First-principles data

LAK + defect scattering theory run on tetragonal HfAl3 (No. 139), Al_{Hf}, tetragonal D0_22-ordered, space group I4/mmm (No. 139) (remark: not checked against measurements) finished: direction-averaged residual resistivity per atomic percent in the dilute limit = 25.8 μΩ cm per at.%